Relaxed structures from a DFT study of Ga on As's site at the Ga core of the Lomer edge dislocation in GaAs (F-43m)

They can include metastable forms and reference structures, such as a clean host or a free molecule. Learned potentials proposed many of the starting structures, and made any amorphous part.

The defect in the dipole's cell (As279Ga281, charge +1, net moment 0.7 μB), relaxed in r2SCAN:
560
Lattice="19.9079 -20.1493 -2.0116 19.9108 20.1493 1.9971 0 0 16.0337" pbc="T T T"
Ga 19.899 -18.011 -0.009
As 18.043 -16.505 -0.009
As 21.965 -16.549 -0.01
Ga 24.436 -12.277 -0.011
Ga 20.44 -12.245 -0.01
Ga 16.548 -12.136 -0.008
Ga 12.635 -11.973 -0.007
As 26.516 -10.885 -0.011
As 22.455 -10.811 -0.011
As 10.62 -10.666 -0.005
As 14.641 -10.671 -0.008
As 18.533 -10.748 -0.009
Ga 8.628 -6.673 -0.004
Ga 12.604 -6.669 -0.008
Ga 16.507 -6.556 -0.008
Ga 20.38 -6.476 -0.01
Ga 24.385 -6.469 -0.011
Ga 28.473 -6.385 -0.011
Ga 32.579 -6.388 -0.012
As 10.617 -5.362 -0.006
As 6.72 -5.226 -0.005
As 14.51 -5.216 -0.006
As 18.37 -5.038 -0.009
As 22.329 -5.027 -0.009
As 26.365 -4.978 -0.011
As 34.687 -4.982 -0.013
As 30.527 -4.86 -0.012
Ga 9.405 -1.244 0.015
Ga 11.854 -1.214 0.005
Ga 5.455 -0.892 -0.036
Ga 1.498 -0.758 -0.005
Ga 15.711 -0.838 -0.021
Ga 19.715 -0.746 -0.01
Ga 23.746 -0.702 -0.01
Ga 37.301 -0.705 -0.016
Ga 27.829 -0.623 -0.011
Ga 33.224 -0.624 -0.014
As 19.525 -19.408 1.999
Ga 18.284 -15.093 1.996
Ga 22.245 -15.137 2.001
As 20.32 -13.666 1.996
As 24.334 -13.729 1.997
As 16.474 -13.512 1.997
Ga 18.537 -9.355 1.995
Ga 22.461 -9.365 1.994
Ga 26.503 -9.394 1.994
Ga 10.619 -9.325 1.999
Ga 14.634 -9.326 1.996
As 8.609 -8.012 2.001
As 12.629 -8.009 1.997
As 16.583 -7.925 1.996
As 20.478 -7.898 1.995
As 24.469 -7.928 1.993
As 28.516 -7.882 1.993
Ga 10.611 -4.035 1.998
Ga 6.826 -3.872 2.002
Ga 14.396 -3.852 1.997
Ga 18.176 -3.626 1.996
Ga 22.143 -3.596 1.995
Ga 26.231 -3.523 1.993
Ga 34.819 -3.528 1.992
Ga 30.526 -3.367 1.992
As 8.78 -2.525 1.999
As 12.435 -2.515 2.001
As 5.082 -2.243 2.002
As 16.134 -2.216 1.998
As 20.066 -2.15 1.996
As 24.073 -2.119 1.995
As 36.976 -2.123 1.99
As 28.231 -2.025 1.993
As 32.822 -2.026 1.991
Ga 7.405 1.579 2
Ga 13.203 1.917 2
Ga 3.916 2.078 2.002
Ga 17.263 2.096 1.999
Ga 21.234 2.141 1.997
Ga 25.151 2.204 1.996
Ga 35.903 2.205 1.989
Ga 28.799 2.683 1.993
Ga 32.257 2.683 1.991
As 6.06 3.542 2.001
Ga 11.262 3.463 2.001
As 15.133 3.462 2.002
As 19.163 3.585 2
As 23.099 3.64 1.997
As 26.782 3.938 1.994
As 34.274 3.939 1.99
As 30.528 4.283 1.992
Ga 8.6 7.707 2.001
Ga 12.653 7.707 2.001
Ga 16.718 7.859 2
Ga 20.708 7.897 1.999
Ga 24.601 8.01 1.995
Ga 28.516 8.176 1.993
As 10.624 9.227 2.001
As 14.64 9.262 2
As 18.694 9.332 2
As 22.614 9.397 1.997
As 26.509 9.476 1.995
Ga 24.634 13.583 1.995
Ga 16.757 13.674 1.999
Ga 20.758 13.662 1.997
As 18.813 15.116 1.997
As 22.769 15.099 1.993
Ga 19.936 -18.005 4.001
As 22.03 -16.564 4.001
As 18.065 -16.509 4
Ga 24.429 -12.274 4.003
Ga 20.438 -12.244 4.001
Ga 16.547 -12.136 4.001
Ga 12.635 -11.973 4.002
As 26.506 -10.875 4.004
As 22.451 -10.808 4
As 10.62 -10.666 4.003
As 14.64 -10.671 4.001
As 18.531 -10.747 4.001
Ga 8.628 -6.672 4.005
Ga 12.604 -6.669 4.001
Ga 16.507 -6.556 4
Ga 20.38 -6.476 3.999
Ga 24.385 -6.469 3.998
Ga 28.473 -6.384 3.997
Ga 32.579 -6.387 3.996
As 10.617 -5.361 4.005
As 6.72 -5.225 4.008
As 14.51 -5.216 4
As 18.37 -5.037 4
As 22.329 -5.027 3.999
As 26.364 -4.977 3.998
As 34.687 -4.981 3.997
As 30.526 -4.859 3.997
Ga 9.405 -1.244 3.983
Ga 11.854 -1.213 3.993
Ga 5.456 -0.891 4.039
Ga 1.499 -0.757 4.01
Ga 15.711 -0.838 4.016
Ga 19.715 -0.745 4.002
Ga 23.746 -0.701 4
Ga 37.301 -0.705 3.995
Ga 27.829 -0.622 3.998
Ga 33.224 -0.623 3.996
As 13.559 0.505 3.999
As 3.629 0.68 4.018
As 17.59 0.682 4.005
As 21.611 0.741 4.003
As 25.638 0.817 4.001
As 35.416 0.818 3.994
As 29.285 1.347 3.997
As 31.77 1.346 3.996
Ga 10.617 4.637 4.046
Ga 14.862 4.906 4.001
Ga 18.904 5.004 4.003
Ga 22.864 5.053 4.001
Ga 26.688 5.309 3.998
Ga 34.372 5.31 3.995
Ga 30.531 5.581 3.996
As 8.579 6.22 4.024
As 12.684 6.226 4.027
As 16.818 6.411 4.009
As 20.829 6.477 4.005
As 24.676 6.636 4
As 28.523 6.843 3.998
As 32.538 6.844 3.995
Ga 10.619 10.735 4.003
Ga 14.645 10.75 4.005
Ga 18.684 10.775 4.004
Ga 22.608 10.788 4.002
Ga 26.513 10.82 3.999
As 16.677 12.216 4.004
As 20.665 12.243 4.002
As 24.562 12.218 4.001
As 12.63 12.265 4.004
Ga 18.991 16.544 4.002
Ga 22.946 16.501 4.001
As 21.069 17.991 4
As 7.652 0.445 4.093
Ga 6.398 4.936 4.051
As 19.544 -19.405 6.005
Ga 18.289 -15.093 6.004
Ga 22.255 -15.138 6.005
As 20.326 -13.669 6.003
As 24.343 -13.735 6.003
As 16.476 -13.513 6.005
Ga 18.536 -9.354 6.004
Ga 22.459 -9.363 6.004
Ga 26.499 -9.388 6.005
Ga 10.619 -9.325 6.007
Ga 14.633 -9.326 6.005
As 8.61 -8.011 6.01
As 12.629 -8.009 6.006
As 16.582 -7.925 6.004
As 20.477 -7.897 6.004
As 24.466 -7.924 6.005
As 28.515 -7.879 6.003
Ga 10.61 -4.025 6.004
Ga 6.842 -3.862 6.009
Ga 14.39 -3.853 6.002
Ga 18.18 -3.632 6.009
Ga 22.144 -3.597 6.004
Ga 26.231 -3.523 6.002
Ga 34.82 -3.526 6.001
Ga 30.526 -3.365 6.001
As 8.788 -2.504 6.002
As 12.437 -2.506 6.001
As 5.084 -2.249 6.045
As 16.136 -2.225 6.015
As 20.065 -2.15 6.006
As 24.072 -2.119 6.004
As 36.978 -2.122 6
As 28.23 -2.024 6.002
As 32.823 -2.025 6
Ga 8.18 1.947 6.041
Ga 13.07 1.886 5.999
Ga 4.031 2.093 6.016
Ga 17.192 2.089 6.003
Ga 21.204 2.142 6.004
Ga 25.139 2.205 6.004
Ga 35.917 2.206 5.998
Ga 28.796 2.684 6.001
Ga 32.261 2.683 6
As 10.609 3.097 6.039
As 6.218 3.465 6.022
As 15.005 3.457 6.008
As 19.11 3.579 6.008
As 23.079 3.637 6.006
As 26.775 3.937 6.002
As 34.281 3.937 5.999
As 30.528 4.281 6
Ga 8.588 7.726 6.013
Ga 12.659 7.731 6.016
Ga 16.718 7.863 6.012
Ga 20.707 7.898 6.009
Ga 24.6 8.011 6.005
Ga 28.515 8.176 6.002
As 10.621 9.234 6.01
As 14.646 9.275 6.019
As 18.694 9.334 6.011
As 22.614 9.397 6.007
As 26.509 9.477 6.004
Ga 24.634 13.583 6.006
Ga 16.757 13.674 6.009
Ga 20.758 13.662 6.008
As 18.813 15.116 6.007
As 22.769 15.099 6.008
Ga 19.944 -18.003 8.008
As 22.038 -16.564 8.007
As 18.07 -16.509 8.008
Ga 24.433 -12.279 8.006
Ga 20.441 -12.245 8.007
Ga 16.548 -12.136 8.009
Ga 12.635 -11.973 8.01
As 26.512 -10.882 8.006
As 22.454 -10.811 8.006
As 10.619 -10.667 8.011
As 14.64 -10.671 8.009
As 18.533 -10.748 8.008
Ga 8.63 -6.67 8.014
Ga 12.602 -6.667 8.008
Ga 16.505 -6.556 8.007
Ga 20.38 -6.477 8.009
Ga 24.382 -6.465 8.007
Ga 28.473 -6.382 8.006
Ga 32.579 -6.384 8.006
As 10.617 -5.355 8.01
As 6.726 -5.221 8.015
As 14.508 -5.216 8.007
As 18.369 -5.04 8.011
As 22.326 -5.025 8.008
As 26.364 -4.976 8.007
As 34.689 -4.979 8.005
As 30.527 -4.857 8.006
Ga 9.4 -1.234 8.012
Ga 11.836 -1.239 8.011
Ga 5.541 -0.82 8.022
Ga 15.692 -0.828 8.011
Ga 1.525 -0.747 8.017
Ga 19.705 -0.745 8.009
Ga 23.74 -0.7 8.008
Ga 37.313 -0.701 8.003
Ga 27.827 -0.622 8.006
Ga 33.228 -0.622 8.004
As 7.742 0.524 8.016
As 13.497 0.517 8.016
As 3.663 0.691 8.019
As 17.569 0.691 8.011
As 21.598 0.744 8.01
As 25.632 0.818 8.009
As 35.424 0.819 8.002
As 29.285 1.347 8.005
As 31.771 1.347 8.004
Ga 10.61 4.621 8.024
Ga 6.402 4.919 8.023
Ga 14.829 4.901 8.011
Ga 18.886 5.003 8.011
Ga 22.855 5.053 8.01
Ga 26.684 5.308 8.007
Ga 34.374 5.309 8.003
Ga 30.53 5.58 8.004
As 8.581 6.213 8.014
As 12.652 6.204 8.01
As 16.796 6.403 8.013
As 20.817 6.473 8.012
As 24.67 6.634 8.008
As 28.521 6.842 8.006
As 32.538 6.842 8.003
Ga 10.619 10.739 8.012
Ga 14.647 10.758 8.02
Ga 18.684 10.777 8.015
Ga 22.608 10.788 8.012
Ga 26.514 10.82 8.009
As 16.68 12.221 8.017
As 20.666 12.244 8.013
As 24.562 12.217 8.011
As 12.63 12.268 8.014
Ga 18.995 16.547 8.011
Ga 22.947 16.5 8.019
As 21.073 17.993 8.014
As 19.544 -19.405 10.012
Ga 18.289 -15.093 10.011
Ga 22.255 -15.138 10.009
As 20.326 -13.669 10.011
As 24.343 -13.735 10.009
As 16.476 -13.513 10.013
Ga 18.535 -9.354 10.011
Ga 22.46 -9.365 10.009
Ga 26.499 -9.389 10.007
Ga 10.619 -9.326 10.015
Ga 14.632 -9.325 10.012
As 8.611 -8.011 10.017
As 12.628 -8.008 10.013
As 16.581 -7.925 10.012
As 20.478 -7.9 10.011
As 24.466 -7.925 10.008
As 28.516 -7.88 10.009
Ga 10.608 -4.027 10.016
Ga 6.839 -3.86 10.019
Ga 14.391 -3.859 10.014
Ga 18.173 -3.627 10.013
Ga 22.141 -3.596 10.012
Ga 26.229 -3.522 10.011
Ga 34.824 -3.525 10.009
Ga 30.527 -3.365 10.01
As 8.786 -2.508 10.016
As 12.44 -2.515 10.018
As 5.11 -2.218 10.019
As 16.123 -2.217 10.015
As 20.06 -2.148 10.014
As 24.068 -2.118 10.012
As 36.984 -2.12 10.007
As 28.229 -2.024 10.011
As 32.825 -2.025 10.009
Ga 8.191 1.913 10.017
Ga 13.051 1.901 10.018
Ga 4.049 2.102 10.019
Ga 17.184 2.092 10.015
Ga 21.199 2.143 10.014
Ga 25.136 2.206 10.013
Ga 35.92 2.207 10.006
Ga 28.795 2.684 10.01
Ga 32.261 2.683 10.008
As 10.618 3.098 10.018
As 6.239 3.463 10.017
As 14.996 3.458 10.019
As 19.104 3.58 10.016
As 23.075 3.637 10.014
As 26.774 3.936 10.01
As 34.282 3.937 10.007
As 30.529 4.281 10.009
Ga 8.599 7.718 10.017
Ga 12.635 7.705 10.018
Ga 16.707 7.856 10.017
Ga 20.702 7.896 10.016
Ga 24.598 8.01 10.012
Ga 28.515 8.175 10.01
As 10.619 9.235 10.017
As 14.63 9.259 10.017
As 18.686 9.328 10.016
As 22.611 9.395 10.014
As 26.508 9.475 10.012
Ga 24.64 13.587 10.013
Ga 16.763 13.681 10.017
Ga 20.761 13.664 10.018
As 18.818 15.121 10.016
As 22.773 15.099 10.022
Ga 19.936 -18.005 12.016
As 22.03 -16.564 12.013
As 18.065 -16.509 12.015
Ga 24.429 -12.275 12.009
Ga 20.438 -12.244 12.013
Ga 16.547 -12.136 12.016
Ga 12.635 -11.973 12.018
As 26.506 -10.875 12.008
As 22.451 -10.809 12.013
As 10.62 -10.666 12.019
As 14.64 -10.671 12.016
As 18.531 -10.747 12.015
Ga 8.63 -6.67 12.021
Ga 12.602 -6.667 12.018
Ga 16.506 -6.557 12.017
Ga 20.381 -6.479 12.014
Ga 24.385 -6.469 12.014
Ga 28.473 -6.385 12.014
Ga 32.58 -6.387 12.014
As 10.617 -5.356 12.022
As 6.725 -5.222 12.022
As 14.508 -5.217 12.021
As 18.37 -5.041 12.014
As 22.328 -5.027 12.015
As 26.364 -4.978 12.014
As 34.688 -4.981 12.012
As 30.527 -4.86 12.014
Ga 9.4 -1.234 12.021
Ga 11.836 -1.239 12.023
Ga 5.541 -0.821 12.016
Ga 15.692 -0.828 12.018
Ga 1.525 -0.747 12.023
Ga 19.704 -0.745 12.018
Ga 23.74 -0.7 12.016
Ga 37.313 -0.701 12.011
Ga 27.827 -0.622 12.015
Ga 33.228 -0.622 12.012
As 7.742 0.524 12.018
As 13.497 0.517 12.022
As 3.663 0.691 12.02
As 17.569 0.691 12.02
As 21.598 0.744 12.017
As 25.632 0.818 12.017
As 35.424 0.819 12.01
As 29.285 1.347 12.014
As 31.771 1.347 12.013
Ga 10.61 4.621 12.011
Ga 6.402 4.919 12.012
Ga 14.829 4.901 12.025
Ga 18.886 5.003 12.021
Ga 22.855 5.052 12.018
Ga 26.684 5.308 12.015
Ga 34.374 5.309 12.011
Ga 30.53 5.58 12.013
As 8.581 6.212 12.021
As 12.651 6.204 12.026
As 16.796 6.403 12.022
As 20.817 6.473 12.02
As 24.67 6.634 12.016
As 28.521 6.842 12.014
As 32.538 6.843 12.011
Ga 10.619 10.738 12.023
Ga 14.647 10.757 12.015
Ga 18.683 10.774 12.018
Ga 22.61 10.789 12.017
Ga 26.515 10.821 12.015
As 16.68 12.22 12.016
As 20.664 12.24 12.018
As 24.564 12.219 12.017
As 12.63 12.267 12.02
Ga 19.002 16.55 12.02
Ga 22.969 16.521 12.018
As 21.083 17.999 12.017
As 19.525 -19.408 14.018
Ga 18.284 -15.093 14.019
Ga 22.245 -15.137 14.012
As 20.319 -13.666 14.018
As 24.334 -13.729 14.015
As 16.473 -13.512 14.02
Ga 18.536 -9.355 14.02
Ga 22.461 -9.366 14.019
Ga 26.503 -9.394 14.018
Ga 10.619 -9.325 14.024
Ga 14.633 -9.326 14.02
As 8.61 -8.012 14.025
As 12.629 -8.009 14.022
As 16.583 -7.926 14.022
As 20.478 -7.899 14.02
As 24.469 -7.929 14.019
As 28.517 -7.882 14.018
Ga 10.609 -4.026 14.026
Ga 6.841 -3.863 14.028
Ga 14.391 -3.853 14.024
Ga 18.18 -3.633 14.016
Ga 22.144 -3.598 14.019
Ga 26.231 -3.523 14.018
Ga 34.82 -3.527 14.016
Ga 30.526 -3.367 14.018
As 8.788 -2.505 14.029
As 12.437 -2.507 14.035
As 5.083 -2.25 13.993
As 16.137 -2.225 14.015
As 20.065 -2.151 14.02
As 24.072 -2.119 14.019
As 36.978 -2.122 14.013
As 28.231 -2.025 14.018
As 32.823 -2.026 14.016
Ga 8.18 1.947 13.993
Ga 13.07 1.885 14.036
Ga 4.03 2.093 14.022
Ga 17.191 2.09 14.027
Ga 21.204 2.142 14.022
Ga 25.139 2.205 14.021
Ga 35.917 2.206 14.014
Ga 28.796 2.684 14.018
Ga 32.261 2.683 14.017
As 10.608 3.097 13.997
As 6.218 3.465 14.013
As 15.005 3.457 14.03
As 19.11 3.579 14.025
As 23.079 3.637 14.022
As 26.775 3.937 14.019
As 34.281 3.937 14.015
As 30.528 4.282 14.017
Ga 8.588 7.726 14.022
Ga 12.659 7.73 14.019
Ga 16.717 7.862 14.023
Ga 20.707 7.898 14.022
Ga 24.6 8.01 14.02
Ga 28.516 8.176 14.018
As 10.621 9.233 14.025
As 14.646 9.274 14.016
As 18.693 9.332 14.023
As 22.615 9.397 14.021
As 26.509 9.476 14.019
Ga 24.639 13.586 14.021
Ga 16.758 13.674 14.023
Ga 20.759 13.662 14.019
As 18.815 15.117 14.021
As 22.771 15.098 14.013
As 7.651 0.445 15.94
As 13.559 0.505 16.038
As 3.628 0.679 16.021
As 17.589 0.683 16.027
As 21.611 0.741 16.024
As 25.638 0.817 16.024
As 35.415 0.818 16.017
As 29.285 1.346 16.022
As 31.77 1.346 16.021
Ga 10.616 4.638 15.989
Ga 6.397 4.935 15.984
Ga 14.861 4.905 16.035
Ga 18.904 5.004 16.029
Ga 22.864 5.053 16.026
Ga 26.688 5.309 16.023
Ga 34.372 5.31 16.019
Ga 30.531 5.581 16.021
As 8.579 6.22 16.011
As 12.684 6.226 16.009
As 16.818 6.411 16.027
As 20.829 6.477 16.027
As 24.675 6.636 16.024
As 28.523 6.843 16.022
As 32.538 6.844 16.02
Ga 10.619 10.734 16.032
Ga 14.645 10.75 16.029
Ga 18.684 10.775 16.028
Ga 22.608 10.788 16.026
Ga 26.514 10.82 16.024
As 16.678 12.216 16.028
As 20.665 12.243 16.025
As 24.562 12.217 16.024
As 12.631 12.265 16.029
Ga 18.993 16.545 16.025
Ga 22.946 16.499 16.016
As 21.072 17.992 16.02
